DFT results

trigonal La3Ir2PtSn3 [#157], Ga atom occupying a Sn lattice site, 1 in 9
functional: PET-MAD-S 1.6 (machine-learned potential)
substitutional energy: 0.2 eV

tetragonal TaNb2Rh3 [#123], W atom occupying a Ta lattice site, 1 in 4
functional: DFT-PBEsol
substitutional energy: 0.6 eV

tetragonal ZrCuGe [#129], Pt atom occupying a Cu lattice site, 1 in 8
functional: DFT-HSE06
substitutional energy: -1.1 eV

monoclinic HfTiSe4 [#10], Sb atom occupying a Ti lattice site, 1 in 4
functional: MACE-MPA-0 (machine-learned potential)
remark: doubtful: it includes the strain energy of another functional's geometry
substitutional energy: 3.1 eV

GeBi4Te7 [P-3m1], Ti substituting for Ge, 1 in 4
functional: PET-OMat-S (machine-learned potential)
remark: doubtful: it includes the strain energy of another functional's geometry
substitutional energy: -0.8 eV

monoclinic La6PtSe5 [#12], Sr atom occupying a La lattice site (site 1 of 2), 1 in 18
functional: DFT-r2SCAN
substitutional energy: 0.3 eV

tetragonal lithia [#136], S atom occupying an O lattice site, 1 in 8
functional: SCAN
remark: doubtful: it includes the strain energy of another functional's geometry
substitutional energy: 2.6 eV

tetragonal BeCN2 [#119], Ge atom occupying a C lattice site, 1 in 9
functional: DFT (LDA)
remark: doubtful: it includes the strain energy of another functional's geometry
substitutional energy: 4.0 eV

orthorhombic HfTi2NbN4 [#65], Se atom occupying a N lattice site (next to 2 Hf, 2 Nb and 2 Ti), 1 in 16
functional: PET-OMAD-S (machine-learned potential)
substitutional energy: 4.6 eV

Ca4Ni [R-3m], Cu substituting for Ni, 1 in 7
functional: r²SCAN+rVV10
substitutional energy: 0.0 eV

cubic Hf4Co7Si6 [#229], Al atom occupying a Co lattice site (6-fold site), 1 in 14
functional: vdW-DF-cx
remark: doubtful: it includes the strain energy of another functional's geometry
substitutional energy: 2.3 eV

Lu3Pd4 [R-3], Au substituting for Pd (site 2 of 3), 1 in 16
functional: DFT-PBEsol
substitutional energy: 0.3 eV

MgHgSi2P4 [I-4], In substituting for Mg, 1 in 8
functional: vdW-DF2
remark: doubtful: it includes the strain energy of another functional's geometry
substitutional energy: 2.4 eV

Pt5Se6Te4 [P-3m1], Nb substituting for Pt (next to 3 Se and 3 Te), 1 in 20
functional: DFT (LDA)
remark: doubtful: it includes the strain energy of another functional's geometry
substitutional energy: 0.6 eV

breyite (calcium metasilicate), Sn atom occupying a Si lattice site (site 1 of 3), 1 in 6
functional: DFT-PBEsol
substitutional energy: 5.1 eV

orthorhombic Hf2TiNi4Si4 [#71], Ag atom occupying a Ni lattice site, 1 in 12
functional: rev-vdW-DF2
remark: doubtful: it includes the strain energy of another functional's geometry
substitutional energy: 2.1 eV